Computed values

r2SCAN+rVV10 shifted to the HSE06 gap gives C7H7BrO (space group #4) a static index of refraction (electronic only) of 1.77, a high-frequency relative permittivity of 3.14, a refractive index at 589 nm of 1.81, a birefringence in the long-wavelength limit of 0.066, an optical birefringence at 589 nm of 0.071 and an Abbe number of 25.